Computed values

formula; symmetry; method; result
Ga2HTe2Cl; Cm; HSE06 with spin-orbit coupling; "bandgap calculated using HSE06 with SOC 2.72 eV; spin splitting at the top of the valence band with the HSE06 hybrid functional 23 meV; VBM Rashba splitting coefficient calculated with HSE06 0.40 eV Å; HSE06 share of the spin texture along one axis near the VBM 84 %; overall weight of one spin axis in the VB-edge spin texture with the HSE06 hybrid functional 72 %; CBM spin splitting (HSE06) 21 meV"
Hg2AgTe2I; Cmc21; HSE06 with spin-orbit coupling; "bandgap calculated using HSE06 with SOC 0.88 eV; spin splitting at the top of the valence band with the HSE06 hybrid functional 1 meV; VBM Rashba splitting coefficient calculated with HSE06 0.10 eV Å; HSE06 share of the spin texture along one axis near the VBM 54 %; overall weight of one spin axis in the VB-edge spin texture with the HSE06 hybrid functional 54 %; CBM spin splitting (HSE06) 1 meV"
HgCs4TeF4; P3m1; HSE06 with spin-orbit coupling; "bandgap calculated using HSE06 with SOC 0.57 eV; spin splitting at the top of the valence band with the HSE06 hybrid functional 0.000 meV; VBM Rashba splitting coefficient calculated with HSE06 0.00 eV Å; CBM spin splitting (HSE06) 37 meV; CBM Rashba splitting coefficient calculated with HSE06 1.29 eV Å; single-axis share of the spin texture at the conduction band minimum in HSE06 50 %"
PbAg4SI4; P3m1; HSE06 with spin-orbit coupling; "bandgap calculated using HSE06 with SOC 1.27 eV; spin splitting at the top of the valence band with the HSE06 hybrid functional 0.000 meV; VBM Rashba splitting coefficient calculated with HSE06 0.02 eV Å; CBM spin splitting (HSE06) 356 meV; CBM Rashba splitting coefficient calculated with HSE06 1.99 eV Å; single-axis share of the spin texture at the conduction band minimum in HSE06 50 %"
HgPbCsF3; P4mm; HSE06 with spin-orbit coupling; "bandgap calculated using HSE06 with SOC 1.73 eV; spin splitting at the top of the valence band with the HSE06 hybrid functional 0.000 meV; VBM Rashba splitting coefficient calculated with HSE06 0.00 eV Å; CBM spin splitting (HSE06) 2 meV; CBM Rashba splitting coefficient calculated with HSE06 0.19 eV Å; valley splitting Δv of the valence band edge at the HSE06 level 0.000 meV"
SnTlTeCl; R3m; HSE06 with spin-orbit coupling; "bandgap calculated using HSE06 with SOC 0.91 eV; spin splitting at the top of the valence band with the HSE06 hybrid functional 237 meV; VBM Rashba splitting coefficient calculated with HSE06 1.82 eV Å; HSE06 share of the spin texture along one axis near the VBM 50 %; overall weight of one spin axis in the VB-edge spin texture with the HSE06 hybrid functional 50 %; CBM spin splitting (HSE06) 4 meV"
ZrRb2As2; Ibam; HSE06 with spin-orbit coupling; "bandgap calculated using HSE06 with SOC 1.20 eV; spin splitting at the top of the valence band with the HSE06 hybrid functional 0.000 meV; VBM Rashba splitting coefficient calculated with HSE06 0.00 eV Å; CBM spin splitting (HSE06) 0.000 meV; CBM Rashba splitting coefficient calculated with HSE06 0.00 eV Å; valley splitting Δv of the valence band edge at the HSE06 level 0.000 meV"
Ta2BiCsO7; Pmc21; HSE06 with spin-orbit coupling; "bandgap calculated using HSE06 with SOC 4.58 eV; spin splitting at the top of the valence band with the HSE06 hybrid functional 0.000 meV; CBM spin splitting (HSE06) 0.000 meV; valley splitting Δv of the valence band edge at the HSE06 level 0.000 meV; HSE06+SOC band gap indirectness (E_dir − Eg) 0.00 eV"
BiTlO2; Pm; HSE06 with spin-orbit coupling; "bandgap calculated using HSE06 with SOC 1.98 eV; spin splitting at the top of the valence band with the HSE06 hybrid functional 3 meV; VBM Rashba splitting coefficient calculated with HSE06 0.08 eV Å; HSE06 share of the spin texture along one axis near the VBM 91 %; overall weight of one spin axis in the VB-edge spin texture with the HSE06 hybrid functional 91 %; CBM spin splitting (HSE06) 63 meV"
WTa2Bi2K2O12; Aea2; HSE06 with spin-orbit coupling; "bandgap calculated using HSE06 with SOC 1.88 eV; spin splitting at the top of the valence band with the HSE06 hybrid functional 0.000 meV; CBM spin splitting (HSE06) 140 meV; CBM Rashba splitting coefficient calculated with HSE06 0.85 eV Å; HSE06 Rashba fraction of the CBM spin texture 50 %; single-axis share of the spin texture at the conduction band minimum in HSE06 100 %"
GaOs3SiP; P212121; HSE06 with spin-orbit coupling; "bandgap calculated using HSE06 with SOC 0.57 eV; spin splitting at the top of the valence band with the HSE06 hybrid functional 360 meV; CBM spin splitting (HSE06) 125 meV; CBM Rashba splitting coefficient calculated with HSE06 0.94 eV Å; single-axis share of the spin texture at the conduction band minimum in HSE06 100 %; overall single-axis fraction of the CBM spin texture (HSE06) 100 %"
PbTl2GeI6; R3; HSE06 with spin-orbit coupling; "bandgap calculated using HSE06 with SOC 1.27 eV; spin splitting at the top of the valence band with the HSE06 hybrid functional 16 meV; VBM Rashba splitting coefficient calculated with HSE06 0.57 eV Å; HSE06 share of the spin texture along one axis near the VBM 50 %; overall weight of one spin axis in the VB-edge spin texture with the HSE06 hybrid functional 50 %; HSE06 split-off energy at the conduction band minimum 0.905 eV"
K2Sn2BiAs; Pmn21; HSE06 with spin-orbit coupling; "bandgap calculated using HSE06 with SOC 0.25 eV; spin splitting at the top of the valence band with the HSE06 hybrid functional 159 meV; VBM Rashba splitting coefficient calculated with HSE06 3.68 eV Å; HSE06 share of the spin texture along one axis near the VBM 100 %; overall weight of one spin axis in the VB-edge spin texture with the HSE06 hybrid functional 85 %; CBM spin splitting (HSE06) 36 meV"
Tl3OCl; P63/mmc; HSE06 with spin-orbit coupling; "bandgap calculated using HSE06 with SOC 1.96 eV; spin splitting at the top of the valence band with the HSE06 hybrid functional 0.000 meV; VBM Rashba splitting coefficient calculated with HSE06 0.00 eV Å; CBM spin splitting (HSE06) 0.000 meV; CBM Rashba splitting coefficient calculated with HSE06 0.00 eV Å; valley splitting Δv of the valence band edge at the HSE06 level 0.000 meV"
Tl2Te3P2F12; P1; HSE06 with spin-orbit coupling; "bandgap calculated using HSE06 with SOC 1.95 eV; spin splitting at the top of the valence band with the HSE06 hybrid functional 280 meV; VBM Rashba splitting coefficient calculated with HSE06 1.06 eV Å; HSE06 share of the spin texture along one axis near the VBM 99 %; overall weight of one spin axis in the VB-edge spin texture with the HSE06 hybrid functional 99 %; CBM spin splitting (HSE06) 102 meV"
K3Sn3BiAs2; Cmc21; HSE06 with spin-orbit coupling; "bandgap calculated using HSE06 with SOC 0.29 eV; spin splitting at the top of the valence band with the HSE06 hybrid functional 191 meV; VBM Rashba splitting coefficient calculated with HSE06 3.21 eV Å; HSE06 share of the spin texture along one axis near the VBM 100 %; overall weight of one spin axis in the VB-edge spin texture with the HSE06 hybrid functional 100 %; CBM spin splitting (HSE06) 65 meV"